| compound | symmetry | method | result |
|---|---|---|---|
| In5Bi3 | I4/mcm | PBEsol + SOC | resistivity ρ<sub>a</sub> at room temperature 140 μΩ·cm; c-axis resistivity at room temperature 240 μΩ·cm |
| YNi<sub>2</sub>P<sub>2</sub> | I4/mmm | r2SCAN meta-GGA | resistivity ρ<sub>a</sub> at room temperature 21 μΩ·cm; c-axis resistivity at room temperature 14 μΩ·cm |
| Co<sub>2</sub>AlSi<sub>2</sub> | P-3m1 | r2SCAN meta-GGA | resistivity ρ<sub>a</sub> at room temperature 7.6 μΩ·cm; c-axis resistivity at room temperature 11 μΩ·cm |
| HfCu<sub>2</sub>P<sub>2</sub> | P-3m1 | PBEsol + SOC | resistivity ρ<sub>a</sub> at room temperature 24 μΩ·cm; c-axis resistivity at room temperature 16 μΩ·cm |
| Ca<sub>2</sub>PtGe<sub>3</sub> | P6/mmm | PBEsol + SOC | resistivity ρ<sub>a</sub> at room temperature 53 μΩ·cm; c-axis resistivity at room temperature 35 μΩ·cm |
| YPdZn | P-62m | r2SCAN meta-GGA | resistivity ρ<sub>a</sub> at room temperature 75 μΩ·cm; c-axis resistivity at room temperature 38 μΩ·cm |
| YPdSn | P-62m | r2SCAN meta-GGA | resistivity ρ<sub>a</sub> at room temperature 38 μΩ·cm; c-axis resistivity at room temperature 20 μΩ·cm |
| Pt<sub>4</sub>Si | P4/nmm | PBEsol + SOC | resistivity ρ<sub>a</sub> at room temperature 10 μΩ·cm; c-axis resistivity at room temperature 22 μΩ·cm |
| Sc2CoNiAl | Imm2 | r2SCAN meta-GGA | resistivity ρ<sub>a</sub> at room temperature 13 μΩ·cm; b-axis resistivity at room temperature 36 μΩ·cm; c-axis resistivity at room temperature 65 μΩ·cm |
| Ba<sub>2</sub>IrCu | R3m | PBEsol + SOC | resistivity ρ<sub>a</sub> at room temperature 44 μΩ·cm; c-axis resistivity at room temperature 18 μΩ·cm |
| Ti<sub>3</sub>GaC<sub>2</sub> | P6<sub>3</sub>/mmc | r2SCAN meta-GGA | resistivity ρ<sub>a</sub> at room temperature 14 μΩ·cm; c-axis resistivity at room temperature 72 μΩ·cm |
| Pd2In | Pnma | r2SCAN meta-GGA | resistivity ρ<sub>a</sub> at room temperature 23 μΩ·cm; b-axis resistivity at room temperature 10 μΩ·cm; c-axis resistivity at room temperature 7.3 μΩ·cm |